Crystal, System, Functional, Remark, Result
exchange reaction SiH₃N(CH₃)₂(g) + SiH₂I₂(g) → SiH₃I(g) + SiH₂IN(CH₃)₂(g), -, transition-state theory with Eckart tunneling on CCSD(T)//ωB97X-D3(BJ), "not checked against measurements; its basis overbinds saddles with such heavy atoms, so the barrier is probably too low", log₁₀ of the second-order rate constant (cm³ molecule⁻¹ s⁻¹) in the infinite-pressure limit at 100 °C -23.0; log₁₀ of the second-order rate constant (cm³ molecule⁻¹ s⁻¹) in the infinite-pressure limit at 200 °C -21.5; log₁₀ of the second-order rate constant (cm³ molecule⁻¹ s⁻¹) in the infinite-pressure limit at 300 °C -20.5; log₁₀ of the second-order rate constant (cm³ molecule⁻¹ s⁻¹) in the infinite-pressure limit at 400 °C -19.8
gas-phase silylation reaction AlH(CH₃)₂ + SiH₂Cl₂ → AlH(SiHCl₂)(CH₃) + CH₄, -, transition-state theory with Eckart tunneling on CCSD(T)//ωB97X-D3(BJ), not checked against measurements, log₁₀ of the second-order rate constant (cm³ molecule⁻¹ s⁻¹) in the infinite-pressure limit at 100 °C -32.9; log₁₀ of the second-order rate constant (cm³ molecule⁻¹ s⁻¹) in the infinite-pressure limit at 200 °C -29.1; log₁₀ of the second-order rate constant (cm³ molecule⁻¹ s⁻¹) in the infinite-pressure limit at 300 °C -26.5; log₁₀ of the second-order rate constant (cm³ molecule⁻¹ s⁻¹) in the infinite-pressure limit at 400 °C -24.7
exchange reaction Co(CH₂CHCH₂)(CO)₃(g) + SiH₂Cl₂(g) → CoCl(CO)₃(g) + SiH₂ClCH₂CHCH₂(g), -, transition-state theory with Eckart tunneling on PBE0-D3(BJ)//ωB97X-D3(BJ), "not checked against measurements; needs a change of spin, so may be far slower", "log₁₀ k∞ at 100 °C (triplet PES, k∞ in cm³ molec⁻¹ s⁻¹) -29.9; log₁₀ k∞ at 200 °C (triplet PES, k∞ in cm³ molec⁻¹ s⁻¹) -26.4; log₁₀ k∞ at 300 °C (triplet PES, k∞ in cm³ molec⁻¹ s⁻¹) -24.1; log₁₀ k∞ at 400 °C (triplet PES, k∞ in cm³ molec⁻¹ s⁻¹) -22.4"
gas-phase silylation reaction TiF₄ + SiH₄ → Ti(SiH₃)F₃ + HF, -, transition-state theory with Eckart tunneling on PW6B95-D3(BJ)//ωB97X-D3(BJ), not checked against measurements, log₁₀ of the second-order rate constant (cm³ molecule⁻¹ s⁻¹) in the infinite-pressure limit at 100 °C -41.1; log₁₀ of the second-order rate constant (cm³ molecule⁻¹ s⁻¹) in the infinite-pressure limit at 200 °C -35.0; log₁₀ of the second-order rate constant (cm³ molecule⁻¹ s⁻¹) in the infinite-pressure limit at 300 °C -30.9; log₁₀ of the second-order rate constant (cm³ molecule⁻¹ s⁻¹) in the infinite-pressure limit at 400 °C -28.1
gas-phase ligand exchange Ir(MeCp)(cod) + Al(CH3)3 → Ir(CH3)(cod) + Al(MeCp)(CH3)2, "cod: 1,5-cyclooctadiene", transition-state theory with Eckart tunneling on ωB97M-V//ωB97X-D3(BJ), "not checked against measurements; in ωB97M-V at 300 °C it's limited by the products' separation, so only an upper bound; part of the path wasn't followed, so the barrier may be higher", log₁₀ of the second-order rate constant (cm³ molecule⁻¹ s⁻¹) in the infinite-pressure limit at 100 °C -34.2; log₁₀ of the second-order rate constant (cm³ molecule⁻¹ s⁻¹) in the infinite-pressure limit at 200 °C -28.6; log₁₀ of the second-order rate constant (cm³ molecule⁻¹ s⁻¹) in the infinite-pressure limit at 300 °C -25.0; log₁₀ of the second-order rate constant (cm³ molecule⁻¹ s⁻¹) in the infinite-pressure limit at 400 °C -22.5
gas-phase reaction HfCp2Cl2 + Si(OH)3(Si(OH)3) → Hf(Si(OH)3)Cp2Cl + SiCl(OH)3, "second reactant: a molecular model of an oxygen vacancy, which is an Si-Si bond; surface modeled: silica", transition-state theory with Eckart tunneling on PW6B95-D3(BJ)//ωB97X-D3(BJ), "not checked against measurements; another of the model's groups binds in the highest saddle, which may lie too low", log₁₀ of the second-order rate constant (cm³ molecule⁻¹ s⁻¹) in the infinite-pressure limit at 100 °C -32.1; log₁₀ of the second-order rate constant (cm³ molecule⁻¹ s⁻¹) in the infinite-pressure limit at 200 °C -29.1; log₁₀ of the second-order rate constant (cm³ molecule⁻¹ s⁻¹) in the infinite-pressure limit at 300 °C -27.1; log₁₀ of the second-order rate constant (cm³ molecule⁻¹ s⁻¹) in the infinite-pressure limit at 400 °C -25.7
insertion reaction RhH(CO)₄ + SiH₂ → Rh(SiH₃)(CO)₄ in the gas phase, -, transition-state theory with Eckart tunneling on ωB97M-V//ωB97X-D3(BJ), "this method missed its lab check on rates; a lower saddle may exist; overstated, as the saddle lies below the reactants; may be far slower at low pressure", log₁₀ of the second-order rate constant (cm³ molecule⁻¹ s⁻¹) in the infinite-pressure limit at 100 °C -9.4; log₁₀ of the second-order rate constant (cm³ molecule⁻¹ s⁻¹) in the infinite-pressure limit at 200 °C -9.6; log₁₀ of the second-order rate constant (cm³ molecule⁻¹ s⁻¹) in the infinite-pressure limit at 300 °C -10.1; log₁₀ of the second-order rate constant (cm³ molecule⁻¹ s⁻¹) in the infinite-pressure limit at 400 °C -10.5
gas-phase reaction Si(CH3)3(OCH3) + Si(OCH3)(OSiH3)3 → Si(CH3)3(OSi(OSiH3)3) + CH3OCH3, second reactant: a molecular model of a methoxy group; surface modeled: silica, transition-state theory with Eckart tunneling on PW6B95-D3(BJ)//ωB97X-D3(BJ), not checked against measurements, log₁₀ of the second-order rate constant (cm³ molecule⁻¹ s⁻¹) in the infinite-pressure limit at 100 °C -59.1; log₁₀ of the second-order rate constant (cm³ molecule⁻¹ s⁻¹) in the infinite-pressure limit at 200 °C -50.3; log₁₀ of the second-order rate constant (cm³ molecule⁻¹ s⁻¹) in the infinite-pressure limit at 300 °C -44.5; log₁₀ of the second-order rate constant (cm³ molecule⁻¹ s⁻¹) in the infinite-pressure limit at 400 °C -40.4
gas-phase reaction HfCp2Cl2 + cyclo[NHSiH2NHSiH2] → Hf(NHSiH2NHSiH2(cyclo[CHCHCHCHCH]))CpCl2, second reactant: a molecular model of a silazane ring of two Si; surface modeled: silicon nitride, transition-state theory with Eckart tunneling on PBE0-D3(BJ)//ωB97X-D3(BJ), not checked against measurements; a structure keeps a stray imaginary mode, log₁₀ of the second-order rate constant (cm³ molecule⁻¹ s⁻¹) in the infinite-pressure limit at 100 °C -28.3; log₁₀ of the second-order rate constant (cm³ molecule⁻¹ s⁻¹) in the infinite-pressure limit at 200 °C -25.7; log₁₀ of the second-order rate constant (cm³ molecule⁻¹ s⁻¹) in the infinite-pressure limit at 300 °C -24.0; log₁₀ of the second-order rate constant (cm³ molecule⁻¹ s⁻¹) in the infinite-pressure limit at 400 °C -22.8
the gas-phase oxidative addition NiCl2 + Si2H6 → Ni(SiH3)2Cl2, -, transition-state theory with Eckart tunneling on r2SCAN-D4//ωB97X-D3(BJ), "the same calculation in ωB97M-V missed its lab check on rates; spin-contaminated; part of the path wasn't followed, so the barrier may be higher; needs a change of spin, so may be far slower; may be far slower at low pressure; a path in another spin may be far faster", singlet-channel log₁₀[k∞(100 °C)/(cm³ molecule⁻¹ s⁻¹)] -13.6; singlet-channel log₁₀[k∞(200 °C)/(cm³ molecule⁻¹ s⁻¹)] -13.7; singlet-channel log₁₀[k∞(300 °C)/(cm³ molecule⁻¹ s⁻¹)] -13.7; singlet-channel log₁₀[k∞(400 °C)/(cm³ molecule⁻¹ s⁻¹)] -13.7
exchange reaction MoCl₅(g) + SiH₂Cl₂(g) → MoHCl₄(g) + SiHCl₃(g), -, transition-state theory with Eckart tunneling on PBE0-D3(BJ)//ωB97X-D3(BJ) (ωB97X-V for some structures), not checked against measurements, log₁₀ of the second-order rate constant (cm³ molecule⁻¹ s⁻¹) in the infinite-pressure limit at 100 °C -20.7; log₁₀ of the second-order rate constant (cm³ molecule⁻¹ s⁻¹) in the infinite-pressure limit at 200 °C -19.6; log₁₀ of the second-order rate constant (cm³ molecule⁻¹ s⁻¹) in the infinite-pressure limit at 300 °C -18.9; log₁₀ of the second-order rate constant (cm³ molecule⁻¹ s⁻¹) in the infinite-pressure limit at 400 °C -18.3
"Zn(CH₃)₂ + OH → Zn(CH₂)(CH₃) + H₂O (abstraction, gas phase)", -, transition-state theory with Eckart tunneling on r2SCAN-D4//ωB97X-D3(BJ), "overstated, as the saddle lies below the reactants", log₁₀ of the second-order rate constant (cm³ molecule⁻¹ s⁻¹) in the infinite-pressure limit at 100 °C -9.2; log₁₀ of the second-order rate constant (cm³ molecule⁻¹ s⁻¹) in the infinite-pressure limit at 200 °C -9.2; log₁₀ of the second-order rate constant (cm³ molecule⁻¹ s⁻¹) in the infinite-pressure limit at 300 °C -9.2; log₁₀ of the second-order rate constant (cm³ molecule⁻¹ s⁻¹) in the infinite-pressure limit at 400 °C -9.3
protolytic elimination of HF from InF₃ + HCOOH to form In(HCOO)F₂ in the gas phase, -, transition-state theory with Eckart tunneling on ωB97M-V//ωB97X-D3(BJ), "this method missed its lab check on rates; in ωB97M-V at 300 °C it's limited by collisions, so only an upper bound; overstated, as the saddle lies below the reactants", log₁₀ of the second-order rate constant (cm³ molecule⁻¹ s⁻¹) in the infinite-pressure limit at 100 °C -9.4; log₁₀ of the second-order rate constant (cm³ molecule⁻¹ s⁻¹) in the infinite-pressure limit at 200 °C -9.4; log₁₀ of the second-order rate constant (cm³ molecule⁻¹ s⁻¹) in the infinite-pressure limit at 300 °C -9.3; log₁₀ of the second-order rate constant (cm³ molecule⁻¹ s⁻¹) in the infinite-pressure limit at 400 °C -9.3
the gas-phase abstraction Co(tmeda)Cl2 + SiH3 → Co(tmeda)Cl + SiH3Cl, tmeda: tetramethylethylenediamine, transition-state theory with Eckart tunneling on PBE0-D3(BJ)//ωB97X-D3(BJ), "not checked against measurements; in ωB97M-V at 300 °C it's limited by collisions, so only an upper bound; overstated, as the saddle lies below the reactants", log₁₀ of the second-order rate constant (cm³ molecule⁻¹ s⁻¹) in the infinite-pressure limit at 100 °C -9.4; log₁₀ of the second-order rate constant (cm³ molecule⁻¹ s⁻¹) in the infinite-pressure limit at 200 °C -9.4; log₁₀ of the second-order rate constant (cm³ molecule⁻¹ s⁻¹) in the infinite-pressure limit at 300 °C -9.7; log₁₀ of the second-order rate constant (cm³ molecule⁻¹ s⁻¹) in the infinite-pressure limit at 400 °C -10.3
gas-phase silylation reaction TaBr₅ + SiHCl₃ → Ta(SiCl₃)Br₄ + HBr, -, transition-state theory with Eckart tunneling on PW6B95-D3(BJ)//ωB97X-D3(BJ), not checked against measurements, log₁₀ of the second-order rate constant (cm³ molecule⁻¹ s⁻¹) in the infinite-pressure limit at 100 °C -32.9; log₁₀ of the second-order rate constant (cm³ molecule⁻¹ s⁻¹) in the infinite-pressure limit at 200 °C -29.3; log₁₀ of the second-order rate constant (cm³ molecule⁻¹ s⁻¹) in the infinite-pressure limit at 300 °C -26.9; log₁₀ of the second-order rate constant (cm³ molecule⁻¹ s⁻¹) in the infinite-pressure limit at 400 °C -25.2
gas-phase reaction HfCpCl3 + Si(NH2)(OSiH3)3 → Hf(NH2)Cl3 + Si(OSiH3)3(cyclo[CHCHCHCHCH]), second reactant: a molecular model of an amino group on oxide; surface modeled: silicon oxynitride, transition-state theory with Eckart tunneling on r2SCAN-D4//ωB97X-D3(BJ), "not checked against measurements; another of the model's groups binds in the highest saddle, which may lie too low", log₁₀ of the second-order rate constant (cm³ molecule⁻¹ s⁻¹) in the infinite-pressure limit at 100 °C -33.5; log₁₀ of the second-order rate constant (cm³ molecule⁻¹ s⁻¹) in the infinite-pressure limit at 200 °C -30.4; log₁₀ of the second-order rate constant (cm³ molecule⁻¹ s⁻¹) in the infinite-pressure limit at 300 °C -28.3; log₁₀ of the second-order rate constant (cm³ molecule⁻¹ s⁻¹) in the infinite-pressure limit at 400 °C -26.8
gas-phase oxidative addition IrCp(CO) + CH4 → IrH(CH3)Cp(CO), -, transition-state theory with Eckart tunneling on PBE0-D3(BJ)//ωB97X-D3(BJ), "the same calculation in ωB97M-V missed its lab check on rates; needs a change of spin, so may be far slower; may be far slower at low pressure; a path in another spin may be far faster; strong spin-orbit coupling is left out", "log₁₀ k∞ at 100 °C (triplet PES, k∞ in cm³ molec⁻¹ s⁻¹) -31.0; log₁₀ k∞ at 200 °C (triplet PES, k∞ in cm³ molec⁻¹ s⁻¹) -27.0; log₁₀ k∞ at 300 °C (triplet PES, k∞ in cm³ molec⁻¹ s⁻¹) -24.3; log₁₀ k∞ at 400 °C (triplet PES, k∞ in cm³ molec⁻¹ s⁻¹) -22.4"
gas-phase reaction Al(CH3CH(CH3)O)(CH3)2 + cyclo[CH2SiH2CH2SiH2] → Al(CH2SiH2CH2SiH2CH3)(CH3CH(CH3)O)(CH3), second reactant: a molecular model of a carbosilane ring of two Si; surface modeled: a low-k organosilicate, transition-state theory with Eckart tunneling on PBE0-D3(BJ)//ωB97X-D3(BJ), "not checked against measurements; another of the model's groups binds in the highest saddle, which may lie too low", log₁₀ of the second-order rate constant (cm³ molecule⁻¹ s⁻¹) in the infinite-pressure limit at 100 °C -28.5; log₁₀ of the second-order rate constant (cm³ molecule⁻¹ s⁻¹) in the infinite-pressure limit at 200 °C -26.0; log₁₀ of the second-order rate constant (cm³ molecule⁻¹ s⁻¹) in the infinite-pressure limit at 300 °C -24.3; log₁₀ of the second-order rate constant (cm³ molecule⁻¹ s⁻¹) in the infinite-pressure limit at 400 °C -23.1
the gas-phase addition MoO2Br2 + HI → MoO(OH)Br2I, -, transition-state theory with Eckart tunneling on r2SCAN-D4//ωB97X-D3(BJ), "not checked against measurements; part of the path wasn't followed, so the barrier may be higher; may be far slower at low pressure", log₁₀ of the second-order rate constant (cm³ molecule⁻¹ s⁻¹) in the infinite-pressure limit at 100 °C -20.3; log₁₀ of the second-order rate constant (cm³ molecule⁻¹ s⁻¹) in the infinite-pressure limit at 200 °C -19.0; log₁₀ of the second-order rate constant (cm³ molecule⁻¹ s⁻¹) in the infinite-pressure limit at 300 °C -18.0; log₁₀ of the second-order rate constant (cm³ molecule⁻¹ s⁻¹) in the infinite-pressure limit at 400 °C -17.4